Relaxed structures from a DFT study of interstitial W in ScAl7N8 (Cm)

They can include metastable forms and reference structures, such as a clean host or a free molecule. Learned potentials proposed many of the starting structures, and made any amorphous part.

A periodic cell (Al28N32Sc4W, charge -2, atomic moments summing to 1.7 μB), relaxed in r2SCAN with forces of up to 0.24 eV/Å left:
65
Lattice="-5.0116 6.3218 5.4805 5.0116 6.3218 -5.4805 -5.0257 6.3218 -5.484" pbc="T T T"
N -1.004 11.481 -9.442
Al 0.068 11.215 -8.009
N -0.648 9.481 -7.424
Al -2.576 9.481 -7.332
Al -2.442 12.645 -7.321
N -0.524 12.804 -7.192
N -2.564 15.803 -5.717
Al -4.983 9.481 -5.468
N -3.029 9.481 -5.46
N 2.025 9.482 -5.454
N -2.964 12.687 -5.487
Sc -0.062 9.481 -5.44
N -0.619 7.728 -4.6
N -5.567 7.945 -4.597
Al -2.493 7.852 -4.58
Al 2.595 7.861 -4.605
N -5.567 11.018 -4.597
Al -2.493 11.11 -4.58
N -0.619 11.235 -4.6
Al -2.497 14.249 -4.57
W -5.677 15.803 -4.283
N -6.015 13.804 -3.963
Al 0.032 7.812 -2.878
Al 0.031 11.151 -2.879
Al -4.936 7.895 -2.842
N -3.055 7.911 -2.764
N 1.968 7.872 -2.801
Al -4.936 11.068 -2.842
N -3.055 11.051 -2.764
N -3.062 4.759 -2.684
N -3.062 14.203 -2.685
Al -0.09 4.75 -2.63
N 1.756 4.763 -2.568
Al -4.944 14.069 -2.529
N -0.504 9.481 -2.321
Al -7.296 9.481 -2.1
N -5.489 9.481 -2.133
N -0.666 6.372 -1.937
N -0.666 12.59 -1.936
Al -2.497 3.159 -1.79
N -0.626 3.159 -1.77
Al -2.51 6.376 -1.829
Al -2.384 9.481 -1.849
Al -7.454 12.639 -1.84
Al -2.51 12.587 -1.829
N -5.536 12.481 -1.712
Al 0.551 9.482 -0.723
Sc -5.155 9.481 -0.094
N -3.11 6.334 -0.007
Sc -0.029 6.576 0.015
N -3.007 9.481 -0.011
Sc -0.029 12.386 0.016
N -7.975 12.597 -0.007
N -3.11 12.629 -0.007
Al -5.017 6.414 0.056
Al -5.017 12.549 0.056
Al -2.417 4.779 0.876
Al -7.509 11.034 0.911
N -5.594 7.857 1.066
Al -2.716 7.871 1.076
N -5.593 11.105 1.066
Al -2.717 11.092 1.075
N -3.044 4.768 2.68
Al -5.101 7.89 2.851
N -3.255 7.877 2.912

A periodic cell (Al28N32Sc4W, charge -1, atomic moments summing to 0.9 μB), relaxed in r2SCAN with forces of up to 0.56 eV/Å left:
65
Lattice="-5.0116 6.3218 5.4805 5.0116 6.3218 -5.4805 -5.0257 6.3218 -5.484" pbc="T T T"
N -1.12 11.517 -9.484
Al 0.08 11.202 -8.137
N -0.578 9.48 -7.575
Al -2.605 9.481 -7.301
Al -2.426 12.637 -7.33
N -0.516 12.755 -7.227
Al -4.447 15.798 -5.986
N -2.563 15.804 -5.656
Al -0.029 6.314 -5.453
N 1.865 6.385 -5.524
Al -4.978 9.481 -5.477
N -3.014 9.482 -5.456
Sc -0.058 9.481 -5.539
N 2.027 9.482 -5.477
Al -0.03 12.649 -5.454
N -2.929 12.687 -5.483
Sc -5.05 12.883 -5.447
Sc -5.048 18.724 -5.448
N -0.621 7.804 -4.567
Al -2.493 7.864 -4.56
Al 2.602 7.888 -4.608
N -5.548 7.952 -4.59
N -5.548 11.01 -4.589
Al -2.494 11.099 -4.559
N -0.621 11.159 -4.567
Al -2.411 14.222 -4.563
W -5.996 15.8 -4.299
N -6.137 13.76 -3.997
Al 0.06 7.846 -2.845
Al -4.939 7.901 -2.822
N 1.984 7.868 -2.798
Al -4.938 11.061 -2.822
Al 0.061 11.117 -2.846
N -3.039 4.763 -2.738
N -3.05 7.924 -2.741
N -3.049 11.039 -2.74
Al -4.93 14.081 -2.656
N -3.038 14.199 -2.736
Al -0.092 4.761 -2.612
N 1.754 4.752 -2.552
Al -7.333 9.482 -2.067
N -5.514 9.481 -2.099
N -0.439 9.482 -2.146
N -0.657 6.389 -1.92
Al -7.435 12.649 -1.852
N -0.657 12.573 -1.92
Al -2.504 3.16 -1.817
N -0.631 3.16 -1.781
Al -2.51 6.365 -1.837
Al -2.348 9.481 -1.831
Al -2.51 12.597 -1.836
N -5.524 12.528 -1.744
Sc -5.091 9.482 -0.099
N -3.148 6.256 -0.045
N -2.939 9.481 0.044
N -7.939 12.598 -0.004
Al -2.409 4.754 0.872
Al -7.421 11.064 0.917
N -5.499 7.819 1.046
N -5.499 11.144 1.047
Al -2.865 7.734 1.068
Al -2.863 11.228 1.067
N -3.027 4.774 2.682
Al -5.106 7.88 2.868
N -3.26 7.891 2.93

A periodic cell (Al28N32Sc4W, charge -1, atomic moments summing to 2.4 μB), relaxed in r2SCAN with forces of up to 0.28 eV/Å left:
65
Lattice="-5.0116 6.3218 5.4805 5.0116 6.3218 -5.4805 -5.0257 6.3218 -5.484" pbc="T T T"
N -1.042 11.479 -9.515
Al 0.039 11.189 -8.079
N -0.673 9.481 -7.491
Al -2.598 9.481 -7.304
Al -2.441 12.648 -7.309
N -0.532 12.766 -7.214
Al -4.351 15.803 -6.169
N 1.871 6.357 -5.501
Al -4.993 9.481 -5.461
Sc -0.058 9.481 -5.507
N 2.025 9.481 -5.47
N -2.94 12.682 -5.477
Sc -5.039 12.854 -5.467
Sc -5.039 18.752 -5.467
Al -0.027 6.282 -5.44
N -3.039 9.481 -5.449
N -0.623 7.78 -4.578
Al -2.496 7.865 -4.562
Al 2.587 7.881 -4.602
N -5.571 7.951 -4.58
N -5.57 11.012 -4.58
Al -2.496 11.097 -4.562
N -0.623 11.182 -4.578
Al -2.441 14.226 -4.56
W -5.794 15.803 -4.425
N -6.054 13.805 -4.035
Al 0.024 7.828 -2.855
Al 0.024 11.134 -2.855
Al -4.932 7.888 -2.827
N 1.964 7.888 -2.778
Al -4.931 11.074 -2.827
N -3.078 4.749 -2.723
N -3.051 7.914 -2.742
N -3.051 11.049 -2.742
N -3.078 14.214 -2.724
Al -0.081 4.757 -2.622
N 1.767 4.765 -2.56
Al -4.973 14.095 -2.599
N -0.498 9.481 -2.204
Al -7.252 9.481 -2.102
N -5.452 9.481 -2.1
N -0.673 6.373 -1.925
N -0.673 12.59 -1.925
Al -2.503 3.159 -1.81
N -0.625 3.16 -1.778
Al -2.525 6.356 -1.832
Al -2.389 9.481 -1.831
Al -7.453 12.636 -1.828
Al -2.525 12.607 -1.832
N -5.544 12.518 -1.734
N -7.518 9.481 -0.207
Sc -5.124 9.481 -0.068
N -3.14 6.283 -0.021
Al -5.037 6.358 0.04
N -7.952 12.602 0.004
N -2.941 9.481 0.077
Al -2.424 4.76 0.879
Al -7.453 11.058 0.921
N -5.542 7.827 1.06
Al -2.786 7.778 1.076
N -5.542 11.134 1.06
Al -2.786 11.185 1.076
N -3.047 4.753 2.702
Al -5.093 7.883 2.858
N -3.245 7.875 2.92

A periodic cell (Al28N32Sc4W, charge -4), relaxed in r2SCAN with forces of up to 0.53 eV/Å left:
65
Lattice="-5.0116 6.3218 5.4805 5.0116 6.3218 -5.4805 -5.0257 6.3218 -5.484" pbc="T T T"
Al -0.018 11.013 -8.287
N -0.832 9.606 -7.386
Al -2.385 12.581 -7.438
N -0.469 12.636 -7.388
Al -2.657 9.544 -7.279
Sc 0.251 9.345 -5.673
N -2.735 12.129 -5.744
N -3.247 16.336 -5.676
Al 0.079 6.363 -5.472
N 1.998 6.34 -5.445
N -2.984 6.428 -5.434
N -3.097 9.373 -5.413
Al -4.99 9.546 -5.374
N 2.305 9.599 -5.349
Sc -4.682 12.863 -5.331
Al -1.885 13.392 -4.705
N -0.483 11.006 -4.562
Al -2.434 7.907 -4.515
N -0.546 7.861 -4.507
Al 2.603 7.942 -4.531
N -5.569 8.004 -4.465
Al -2.386 10.835 -4.548
N -5.804 14.443 -4.478
N -5.729 17.352 -4.527
N -5.461 11.096 -4.445
W -3.229 14.984 -3.99
N 1.896 4.763 -2.823
Al 0.032 11.105 -2.778
N -3.103 4.816 -2.688
Al 0.05 4.851 -2.707
Al -4.954 7.94 -2.71
N -3.045 7.931 -2.7
Al 0.049 7.931 -2.734
N 1.956 7.917 -2.72
N -3.064 11.04 -2.726
Al -4.965 11.069 -2.681
Al -5.263 14.281 -2.66
N -0.673 12.663 -1.966
Al -2.609 12.846 -2.003
N -0.519 6.405 -1.861
N -5.678 9.491 -1.927
N -0.59 9.516 -1.871
Al -7.571 9.561 -1.858
N -3.573 14.5 -1.857
Al -2.302 3.22 -1.784
Al -2.379 6.364 -1.828
Al -2.508 9.512 -1.777
N -5.647 12.607 -1.78
Al -7.533 12.665 -1.779
N -0.392 3.251 -1.747
Al -4.722 6.081 -0.134
N -2.874 6.266 -0.044
N -3.14 9.506 -0.027
Al -0.089 9.563 -0.035
Sc -0.031 12.65 -0.026
Sc -5.44 9.413 0.14
N -5.073 7.519 0.875
Al -2.683 7.938 0.93
Al -2.57 11.033 0.878
Al -2.288 4.824 0.99
Al -7.454 11.208 0.971
N -5.587 11.278 1.026
N -3.079 4.834 2.709
Al -5.077 7.92 2.706
N -3.122 7.913 2.82

A periodic cell (Al28N32Sc4W, charge -4, atomic moments summing to 1.3 μB), relaxed in r2SCAN with forces of up to 0.57 eV/Å left:
65
Lattice="-5.0116 6.3218 5.4805 5.0116 6.3218 -5.4805 -5.0257 6.3218 -5.484" pbc="T T T"
Al 0.005 11.065 -8.182
N -0.857 9.598 -7.406
Al -2.423 12.603 -7.433
N -0.524 12.706 -7.376
Al -2.678 9.562 -7.277
Al -2.562 15.857 -7.322
N -2.846 12.107 -5.764
Sc 0.208 9.507 -5.679
N -3.27 16.227 -5.632
Sc 4.99 6.342 -5.459
Al 0.065 6.384 -5.471
N 1.991 6.356 -5.472
N -2.974 6.393 -5.441
N -3.126 9.351 -5.416
Al -5.013 9.527 -5.388
N 2.3 9.571 -5.378
Sc -4.773 12.794 -5.373
Al -1.729 13.228 -4.734
Al -2.43 7.898 -4.523
N -0.552 7.888 -4.515
Al 2.581 7.938 -4.537
N -5.589 8.014 -4.454
Al -2.504 10.837 -4.519
N -0.647 11.113 -4.474
N -5.75 14.426 -4.471
N -5.708 17.366 -4.467
N -5.464 11.06 -4.423
W -3.094 14.925 -4.043
N 1.888 4.773 -2.84
Al 0.043 7.96 -2.757
Al 0.048 4.85 -2.741
N -3.061 4.864 -2.708
N -3.053 7.949 -2.704
N 1.938 7.933 -2.731
Al -4.971 7.966 -2.705
Al -4.984 11.083 -2.651
N -3.102 11.05 -2.689
Al -0.001 11.122 -2.747
Al -5.291 14.317 -2.654
Al -2.572 12.824 -1.997
N -3.524 14.491 -2.019
N -0.505 6.416 -1.905
N -5.686 9.513 -1.903
N -0.65 12.675 -1.91
Al -2.321 3.287 -1.783
N -0.41 3.265 -1.763
Al -2.355 6.393 -1.844
Al -2.507 9.519 -1.775
N -0.594 9.526 -1.841
N -5.648 12.642 -1.789
Al -7.54 12.675 -1.787
Al -4.618 5.957 -0.194
N -2.75 6.272 -0.04
N -3.087 9.51 -0.015
Al -0.139 9.582 0.013
Sc -5.352 9.35 0.138
N -4.92 7.459 0.858
Al -2.717 7.913 0.938
Al -2.554 11.056 0.882
Al -2.291 4.79 0.99
Al -7.446 11.185 0.97
N -5.577 11.249 0.981
N -3.096 4.817 2.717
Al -5.088 7.913 2.687
N -3.114 7.922 2.833

A periodic cell (Al28N32Sc4W, charge -3, atomic moments summing to 2 μB), relaxed in r2SCAN with forces of up to 0.19 eV/Å left:
65
Lattice="-5.0116 6.3218 5.4805 5.0116 6.3218 -5.4805 -5.0257 6.3218 -5.484" pbc="T T T"
Al 0.007 11.086 -8.194
Al -2.562 9.572 -7.252
N -0.73 9.61 -7.34
Al -2.468 12.701 -7.298
N -0.526 12.713 -7.306
N -3.26 16.194 -5.715
N -3.041 12.486 -5.559
Sc -5.021 6.324 -5.457
N 2.21 9.517 -5.47
Sc 0.101 9.635 -5.51
N 1.953 6.331 -5.432
N -2.96 6.382 -5.419
Al 0.013 6.355 -5.442
Al -5.042 9.498 -5.442
N -3.123 9.457 -5.433
Al 2.554 7.924 -4.564
Al -2.45 7.938 -4.54
N -0.569 7.908 -4.527
N -5.605 7.996 -4.482
Al -2.699 11.003 -4.501
N -0.784 11.294 -4.465
Al -1.364 13.128 -4.523
N -5.704 17.373 -4.452
N -5.5 10.987 -4.433
N -5.725 14.47 -4.417
W -3.163 14.516 -4.374
Al 0.055 4.811 -2.759
N 1.938 7.948 -2.757
Al 0.047 7.972 -2.77
N 1.925 4.799 -2.722
N -3.091 4.854 -2.699
Al -4.997 7.968 -2.722
N -3.083 7.97 -2.728
N -3.139 11.078 -2.657
Al -0.02 11.129 -2.742
Al -5.016 11.075 -2.649
Al -5.21 14.312 -2.617
N -3.391 14.318 -2.266
N -0.517 6.4 -2.018
Al -2.422 3.208 -1.908
Al -2.349 6.398 -1.95
N -5.686 9.505 -1.912
N -0.621 9.539 -1.864
Al -7.567 9.551 -1.9
Al -2.569 12.729 -1.852
N -0.645 12.698 -1.921
N -0.483 3.207 -1.836
Al -2.531 9.526 -1.767
Al -7.503 12.648 -1.765
N -5.635 12.633 -1.777
Al -4.443 6.032 -0.235
N -2.575 6.308 -0.097
Sc -0.116 6.452 0.036
N -3.069 9.536 0.008
Al -0.109 9.597 0.004
Sc -5.376 9.309 0.125
Al -2.326 4.73 0.922
Al -2.55 11.057 0.945
N -4.659 7.487 0.957
Al -2.697 7.946 0.966
Al -7.503 11.076 0.971
N -5.609 11.182 0.98
N -3.119 4.83 2.653
Al -4.882 7.913 2.797
N -2.998 7.943 2.922

A periodic cell (Al28N32Sc4W), relaxed in r2SCAN with forces of up to 0.34 eV/Å left:
65
Lattice="-5.0116 6.3218 5.4805 5.0116 6.3218 -5.4805 -5.0257 6.3218 -5.484" pbc="T T T"
Al -0.084 11.215 -8.118
N -0.568 9.482 -7.479
Al -2.512 9.482 -7.32
Al -2.478 12.681 -7.293
N -0.572 12.738 -7.255
N -2.881 6.339 -5.488
N 1.946 6.355 -5.482
Al -4.989 9.482 -5.457
N -3.022 9.482 -5.473
Sc 0.018 9.482 -5.492
N 2.079 9.482 -5.472
N -2.881 12.625 -5.488
Al 0.038 6.345 -5.437
Sc -4.964 12.812 -5.439
Sc -4.964 18.795 -5.439
N -5.585 7.938 -4.556
Al -2.46 7.893 -4.566
N -5.585 11.026 -4.556
Al -2.46 11.07 -4.566
Al -2.313 14.131 -4.569
N -0.584 7.828 -4.514
Al 2.571 7.911 -4.549
N -0.584 11.136 -4.514
N -5.847 14.283 -4.374
N -5.847 17.325 -4.375
W -4.184 15.804 -3.999
Al -4.999 7.916 -2.796
N -3.122 7.865 -2.782
Al -4.999 11.048 -2.796
N -3.122 11.099 -2.782
N -3.074 4.757 -2.722
Al 0.004 7.906 -2.749
N 1.924 7.914 -2.724
Al 0.004 11.058 -2.749
N -3.074 14.207 -2.722
Al 0.027 4.785 -2.639
N 1.911 4.766 -2.642
Al -5.096 14.071 -2.638
N -5.563 9.482 -2.037
Al -2.635 9.482 -1.984
N -0.739 9.482 -2.006
N -0.628 6.369 -1.886
N -0.628 12.595 -1.886
Al -2.425 3.16 -1.804
N -0.535 3.16 -1.809
Al -2.501 6.339 -1.834
Al -7.461 9.482 -1.84
N -5.583 12.547 -1.774
Al -7.49 12.604 -1.812
Al -2.501 12.625 -1.834
Al -0.844 9.482 -0.155
N -2.897 9.482 -0.057
Al -4.974 6.296 0.044
N -3.066 6.286 -0.001
N -7.383 9.482 0.03
Sc -5.185 9.482 -0.011
Al -2.44 4.731 0.931
Al -7.325 11.154 0.911
Al -2.667 7.855 0.996
Al -2.667 11.109 0.996
N -5.44 7.747 1.064
N -5.44 11.216 1.064
N -3.088 4.728 2.756
Al -4.985 7.857 2.842
N -3.101 7.876 2.838

A periodic cell (Al56N64Sc8W), relaxed in r2SCAN with forces of up to 0.11 eV/Å left:
129
Lattice="-10.0372 -6.3218 -0.0035 10.0372 -6.3218 0.0035 0.0141 -6.3218 10.9645" pbc="T T T"
N -3.007 -9.483 0.009
Al -0.008 -9.482 0.027
N 1.952 -9.483 0.011
Al -5.014 -6.298 0.01
N -3.093 -6.323 0.001
Al 5.024 -6.345 0.012
N 6.945 -6.321 0.004
Sc 0.038 -6.207 0.04
N 2.588 -3.161 0.032
Sc 4.846 -3.161 0.022
Sc 0.038 -0.115 0.04
Al -2.507 -11.042 0.929
Al 2.544 -11.042 0.936
Al -2.508 -7.923 0.929
Al 2.544 -7.923 0.936
Al -7.384 -7.803 0.885
Al 2.654 -4.84 0.889
N -0.601 -11.007 0.967
N -0.601 -7.958 0.967
N 4.448 -7.858 0.991
Al 7.42 -7.832 1.014
N -5.532 -7.723 1.03
N 4.506 -4.921 1.033
N -5.59 -4.785 0.988
Al -2.618 -4.812 1.012
N -0.797 -4.706 1.116
N -0.797 -1.617 1.115
W 0.808 -3.161 1.507
Al -0.003 -11.019 2.729
Al -0.004 -7.946 2.729
N -3.096 -11.074 2.768
Al 4.982 -11.072 2.78
N 1.912 -11.038 2.751
N -8.144 -7.869 2.758
Al -4.995 -7.867 2.765
N -3.097 -7.891 2.768
N 1.912 -7.928 2.75
Al 4.983 -7.893 2.78
N 6.881 -7.879 2.818
N -3.157 -4.765 2.815
N 1.894 -4.775 2.761
Al 5.043 -4.776 2.768
Al -0.097 -14.059 2.868
Al -0.097 -4.907 2.868
N -0.654 -9.483 3.541
N -0.608 -3.161 3.486
Al 2.476 -12.624 3.646
N -5.573 -9.483 3.649
Al -2.533 -9.483 3.639
Al 7.489 -9.483 3.644
N -5.688 -6.315 3.564
Al 2.477 -6.343 3.646
N 4.35 -6.329 3.567
Al -2.508 -12.612 3.695
N -0.596 -12.546 3.743
Al -7.481 -9.483 3.656
Al 2.533 -9.483 3.676
N 4.444 -9.482 3.689
Al -2.509 -6.353 3.695
N -0.596 -6.42 3.743
N -3.001 -12.647 5.5
N 1.954 -12.632 5.504
Sc 4.967 -12.644 5.497
N -8.027 -9.483 5.467
Al -5.025 -9.483 5.5
N -3.065 -9.483 5.498
Sc -0.051 -9.483 5.488
N 2.021 -9.483 5.495
Al 5.03 -9.482 5.523
N 7.007 -9.482 5.504
Sc 9.987 -9.483 5.489
N -3.001 -6.317 5.501
N 1.954 -6.334 5.504
Sc 4.967 -6.321 5.497
Al 0.013 -12.622 5.556
Al 0.013 -6.344 5.556
Al -2.484 -14.203 6.44
Al 2.499 -14.241 6.422
Al -2.502 -11.086 6.419
Al 7.554 -11.083 6.443
Al -7.538 -11.046 6.418
Al 2.524 -11.037 6.446
Al -2.502 -7.879 6.419
Al 2.524 -7.928 6.446
N -0.599 -14.124 6.484
N -0.624 -11.154 6.483
N -5.662 -10.959 6.454
N 4.408 -10.968 6.472
N -5.662 -8.007 6.454
N 4.409 -7.997 6.472
N -0.624 -7.811 6.484
N -0.599 -4.841 6.483
Al -4.977 -14.241 8.221
N -3.076 -14.23 8.24
N 1.912 -14.211 8.234
Al 4.978 -14.225 8.209
N -8.126 -11.076 8.23
Al -5.059 -11.062 8.206
N -3.166 -11.086 8.202
Al -0.002 -11.073 8.233
N 6.961 -11.058 8.244
Al 5.06 -11.046 8.224
N -3.166 -7.88 8.202
Al -0.002 -7.893 8.233
Al -0.001 -14.197 8.262
N 1.907 -11.06 8.259
Al 10.036 -11.09 8.266
N 1.907 -7.906 8.259
N -5.666 -9.483 9.022
Al -2.6 -9.483 8.964
N -0.727 -9.483 8.972
N 4.451 -9.483 8.971
N -0.549 -15.805 9.149
Al 2.476 -15.805 9.127
Al -7.471 -12.643 9.124
N -5.562 -12.649 9.125
Al -2.526 -12.64 9.131
N -0.642 -12.621 9.066
Al 2.566 -12.645 9.128
N 4.475 -12.638 9.128
Al 7.511 -12.648 9.134
Al 2.565 -9.483 9.143
N -0.642 -6.345 9.066
Al -2.478 -15.805 9.165
Al -0.803 -9.483 10.817
N 2.137 -12.703 10.945
N -7.901 -12.584 10.941
Sc -4.978 -9.483 10.93
N -2.837 -9.483 10.918

A periodic cell (Al28N32Sc4W, charge -2, atomic moments summing to 1.3 μB), relaxed in r2SCAN with forces of up to 0.20 eV/Å left:
65
Lattice="-5.0116 6.3218 5.4805 5.0116 6.3218 -5.4805 -5.0257 6.3218 -5.484" pbc="T T T"
Al 0.014 11.087 -8.277
N -0.491 12.687 -7.354
N -0.648 9.641 -7.344
Al -2.455 12.716 -7.302
Al -2.55 15.832 -7.347
Al -2.482 9.65 -7.226
N -3.251 12.379 -5.717
N -3.174 16.11 -5.617
N 1.969 6.341 -5.453
N 2.071 9.547 -5.458
Sc 0.001 9.57 -5.454
Al 0.024 6.31 -5.432
N -3.017 6.393 -5.436
N -3.043 9.511 -5.399
Al -4.971 9.551 -5.405
Al 2.535 7.949 -4.575
Al -2.473 7.937 -4.537
N -0.585 7.866 -4.536
N -5.614 8.015 -4.53
Al -2.658 11.151 -4.521
N -0.622 11.356 -4.516
W -3.134 14.193 -4.546
N -5.672 17.363 -4.526
N -5.581 10.97 -4.407
N -5.733 14.446 -4.437
Al -1.169 13.139 -3.948
Al 0.07 4.833 -2.759
N 1.952 4.804 -2.771
Al 0.039 7.942 -2.76
N 1.929 7.941 -2.785
Al -5.003 7.976 -2.758
N -3.101 4.771 -2.747
N -3.1 7.948 -2.743
Al -5.014 11.048 -2.652
N -3.126 11.041 -2.67
Al 0.046 11.103 -2.728
Al -5.181 14.313 -2.655
N -3.345 14.358 -2.388
N -0.612 6.392 -2.059
N -0.671 12.78 -2.072
Al -2.436 6.349 -1.969
N -5.689 9.479 -1.916
N -0.589 9.542 -1.884
Al -2.678 12.716 -1.865
Al -2.438 3.21 -1.848
N -0.483 3.259 -1.776
Al -2.525 9.503 -1.781
N -5.58 12.631 -1.765
Al -7.445 12.656 -1.743
Al -4.623 6.272 -0.2
N -2.757 6.232 -0.118
Sc -0.063 12.667 -0.056
Sc -0.236 6.39 -0.019
N -3.058 9.528 -0.024
Al -0.049 9.541 -0.01
Sc -5.508 9.245 0.145
Al -2.536 11.033 0.903
Al -7.512 11.134 0.943
Al -2.387 4.722 0.965
Al -2.674 7.98 0.975
N -5.631 11.155 0.987
N -4.594 7.62 1.103
N -3.095 4.834 2.726
Al -4.688 8.071 2.932
N -2.861 7.987 2.991

A periodic cell (Al28N32Sc4W, charge -2, atomic moments summing to 1.2 μB), relaxed in r2SCAN with forces of up to 0.20 eV/Å left:
65
Lattice="-5.0116 6.3218 5.4805 5.0116 6.3218 -5.4805 -5.0257 6.3218 -5.484" pbc="T T T"
Al 0.006 11.089 -8.192
Al -2.551 9.582 -7.257
N -0.72 9.611 -7.339
Al -2.464 12.703 -7.295
N -0.519 12.714 -7.309
N -3.248 16.132 -5.624
Sc 4.985 6.338 -5.464
Sc 0.057 9.642 -5.488
N -3.042 12.52 -5.546
N 1.96 6.349 -5.448
N -2.981 6.391 -5.439
Al 0.024 6.357 -5.441
Al -5.025 9.503 -5.437
N -3.109 9.472 -5.436
N 2.172 9.511 -5.448
Al -2.455 7.941 -4.543
N -0.575 7.896 -4.525
Al 2.547 7.929 -4.542
N -5.611 8.007 -4.483
Al -2.701 11.021 -4.498
N -0.781 11.307 -4.46
Al -1.329 13.134 -4.478
N -5.698 17.373 -4.457
N -5.507 10.983 -4.431
W -3.188 14.426 -4.415
N -5.741 14.475 -4.416
N -3.071 4.772 -2.759
Al 0.057 4.808 -2.76
Al 0.042 7.964 -2.765
N 1.928 4.807 -2.724
Al -4.999 7.97 -2.725
N -3.086 7.953 -2.733
N 1.935 7.951 -2.737
Al -5.015 11.078 -2.651
N -3.137 11.082 -2.659
Al -0.021 11.134 -2.736
Al -5.234 14.311 -2.621
N -3.377 14.37 -2.365
Al -2.361 6.361 -1.969
N -0.53 6.388 -2.028
Al -7.57 9.545 -1.863
N -5.686 9.507 -1.904
N -0.617 9.542 -1.866
Al -2.579 12.747 -1.868
N -0.658 12.718 -1.944
Al -2.414 3.218 -1.813
N -0.491 3.201 -1.837
Al -2.53 9.521 -1.778
N -5.622 12.639 -1.772
Al -7.493 12.655 -1.773
Al -4.452 6.031 -0.236
N -2.588 6.283 -0.108
Sc -0.139 6.45 0.028
N -3.068 9.539 0
Al -0.136 9.587 -0.004
Sc -5.324 9.309 0.108
Al -2.333 4.722 0.943
Al -7.478 11.142 0.924
Al -2.546 11.063 0.939
N -4.644 7.494 0.968
Al -2.689 7.941 0.958
N -5.602 11.169 0.97
N -3.118 4.822 2.686
Al -4.845 7.921 2.813
N -2.975 7.949 2.92

A periodic cell (Al28N32Sc4W, charge -2, atomic moments summing to 2.7 μB), relaxed in r2SCAN with forces of up to 0.20 eV/Å left:
65
Lattice="-5.0116 6.3218 5.4805 5.0116 6.3218 -5.4805 -5.0257 6.3218 -5.484" pbc="T T T"
Al 0.017 11.092 -8.202
Al -2.55 9.574 -7.253
N -0.717 9.612 -7.342
Al -2.459 12.689 -7.3
N -0.528 12.713 -7.316
N -3.258 16.141 -5.718
N 2.207 9.513 -5.479
Sc 0.098 9.642 -5.504
N -2.994 12.519 -5.533
N 1.947 6.335 -5.419
N -2.979 6.364 -5.43
Al 0.002 6.359 -5.433
N -3.129 9.445 -5.446
Al -5.048 9.496 -5.447
Al 2.553 7.93 -4.555
Al -2.459 7.925 -4.545
N -0.577 7.908 -4.528
N -5.605 7.991 -4.49
Al -2.705 10.979 -4.516
N -5.694 17.39 -4.467
N -5.502 10.99 -4.44
N -0.792 11.273 -4.447
Al -1.345 13.073 -4.367
N -5.709 14.469 -4.425
W -3.154 14.557 -4.352
Al 0.055 4.816 -2.753
N 1.939 7.945 -2.752
Al 0.045 7.971 -2.772
N 1.929 4.797 -2.718
N -3.085 4.862 -2.698
Al -4.995 7.961 -2.73
N -3.083 7.972 -2.732
Al -5.023 11.071 -2.654
N -3.145 11.082 -2.665
Al -0.018 11.115 -2.738
Al -5.237 14.307 -2.612
N -3.385 14.304 -2.312
N -0.51 6.402 -2.005
N -0.691 12.726 -1.995
Al -2.426 3.217 -1.91
Al -2.347 6.405 -1.945
N -5.687 9.498 -1.903
N -0.624 9.541 -1.859
Al -7.57 9.555 -1.92
N -0.483 3.212 -1.838
Al -2.532 9.526 -1.778
Al -7.498 12.641 -1.767
N -5.63 12.631 -1.774
Al -2.615 12.705 -1.802
Al -4.468 6.049 -0.246
N -2.589 6.32 -0.094
Sc -0.094 6.447 0.039
N -3.066 9.541 0.009
Al -0.128 9.603 -0.001
Sc -0.016 12.659 -0.016
Sc -5.303 9.338 0.122
Al -2.337 4.737 0.908
N -4.689 7.499 0.956
Al -2.686 7.941 0.96
Al -7.508 11.059 0.97
Al -2.543 11.063 0.954
N -5.608 11.181 0.981
N -3.12 4.829 2.654
Al -4.848 7.948 2.807
N -2.976 7.941 2.911

A periodic cell (Al28N32Sc4W, charge -1, atomic moments summing to 2 μB), relaxed in r2SCAN with forces of up to 0.22 eV/Å left:
65
Lattice="-5.0116 6.3218 5.4805 5.0116 6.3218 -5.4805 -5.0257 6.3218 -5.484" pbc="T T T"
Al 0.024 11.11 -8.205
N -0.68 9.627 -7.352
Al -2.468 12.699 -7.33
N -0.531 12.726 -7.333
Al -2.505 9.624 -7.24
N -3.14 12.538 -5.636
N -3.207 16.016 -5.612
N -3.013 6.368 -5.455
N 2.149 9.504 -5.471
Sc 0.042 9.661 -5.483
Al 0.01 6.348 -5.429
N 1.96 6.347 -5.444
Al -5.013 9.523 -5.425
N -3.096 9.501 -5.434
Al -2.469 7.94 -4.557
Al 2.543 7.94 -4.55
N -0.588 7.893 -4.542
N -5.609 8.004 -4.509
Al -2.704 11.101 -4.533
N -5.669 17.384 -4.487
N -5.552 10.98 -4.425
N -0.773 11.321 -4.431
W -3.149 14.287 -4.409
N -5.717 14.472 -4.44
Al -1.179 13.081 -3.978
N -3.069 4.765 -2.772
Al 0.056 4.825 -2.765
N -3.095 7.954 -2.75
Al 0.028 7.952 -2.783
N 1.924 7.952 -2.759
N 1.933 4.801 -2.75
Al -5 7.968 -2.747
Al -5.023 11.061 -2.658
N -3.146 11.067 -2.67
Al 0.004 11.084 -2.717
Al -5.27 14.31 -2.63
N -3.37 14.365 -2.431
N -0.687 12.779 -2.061
Al -2.399 6.361 -1.977
N -0.567 6.39 -2.042
Al -7.566 9.533 -1.885
N -5.688 9.49 -1.9
N -0.61 9.532 -1.853
Al -2.422 3.23 -1.821
N -0.484 3.231 -1.818
Al -2.531 9.509 -1.796
Al -7.463 12.64 -1.765
N -5.596 12.632 -1.768
Al -2.674 12.715 -1.832
Al -4.554 6.087 -0.22
N -2.646 6.295 -0.112
Sc -0.209 6.413 0.009
N -3.063 9.54 -0.012
Al -0.108 9.581 -0.001
Sc -0.062 12.675 -0.042
Sc -5.279 9.309 0.106
Al -2.38 4.725 0.924
Al -2.671 7.946 0.949
Al -7.498 11.114 0.911
Al -2.529 11.056 0.929
N -4.625 7.549 1.046
N -5.614 11.147 0.963
N -3.116 4.82 2.7
Al -4.701 8.031 2.897
N -2.871 7.965 2.943
